clinosafflorite (CoAs2), (100)-oriented surface, top layer As, then Co, from the bulk band edges
functional: r²SCAN
electron affinity: 5.01 eV

C6H2PO2F5 in P21, oxygen vacancy (V_O), site 2a at 0.26 0.17 0.03
functional: r2SCAN+rVV10 with HSE06 band edges
unpaired electrons (charge +1): 1
unpaired electrons (charge 0): 0.00

SrTe3O8 in P42/m, fluorine-for-oxygen substitution (F_O), site 8k at 0.19 0.59 0.19
functional: r2SCAN with HSE06 band edges
emission width at 300 K (hole capture at charge -1): 0.63 eV

rutile MgF2, oxygen-for-fluorine substitution (O_F)
functional: r2SCAN with HSE06 band edges
zero phonon line (hole capture at charge -1): 5.16 eV
relaxation energy (hole capture at charge -1): 1.77 eV
mean phonon energy (hole capture at charge -1): 62 meV
lower bound on the Huang Rhys factor (hole capture at charge -1): 28.4
classical barrier to nonradiative capture (hole capture at charge -1): 1.61 eV
emission peak if radiative (hole capture at charge -1): 3.38 eV